DFT results

formula; system; functional; remark; sum of the net atomic Bader charges over the adsorbate [e]; VL shift upon adsorption [eV]; adsorbate magnetic moment, Hirshfeld spin analysis, magnitude [μ_B]
RuCp2 adsorbed on fluorinated anatase TiO2(101), with 5.2 terminal F and 5.2 bridging F per nm²; coverage 0.86 per nm², intact; r2SCAN+rVV10; the gap nearly closes, so it's sensitive to the cell and method; 0.53; -1.98; 0.49